With DFT-PBEsol, we obtain for Ti6SnPb (space group F4132) a V/N of 17.6 Å^3/atom.
Calculations on HfS4Sr2 (space group Pbam) with DFT-r2SCAN yield a V/N of 25.0 Å^3/atom.
Calculations on Al3Cr2 (space group P4_132) with DFT-PBEsol yield a V/N of 13.4 Å^3/atom.
Calculations on Cd3SSeTe2Zn (space group Pm) with B3PW91 yield a V/N of 29.7 Å^3/atom.
With SOGGA, we obtain for Te3TiZr (space group P2_1/m) a V/N of 24.7 Å^3/atom.
With MACE-MPA-0+D3(BJ) (machine-learned potential), we obtain for Ba2GeO2S2 (space group P2_1/m) a V/N of 22.5 Å^3/atom.
With r2SCAN+D4, we obtain for BiSbSeTe2 (space group R-3m) a V/N of 32.2 Å^3/atom.
With DFT-PBEsol, we obtain for AsIMg4Se2 (space group I-4) a V/N of 28.5 Å^3/atom.
With r2SCAN+D4, we obtain for BGa4P4Sb (space group R3m) a V/N of 19.8 Å^3/atom.
With SOGGA, we obtain for LaY3Ag2 (space group P4/mmm) a V/N of 26.0 Å^3/atom.
Calculations on Al3InN4 (space group R3m) with SevenNet-0 (machine-learned potential) yield a V/N of 11.9 Å^3/atom.
Calculations on InSb2Te2Se2 (space group P2/m) with rev-vdW-DF2 yield a V/N of 29.2 Å^3/atom.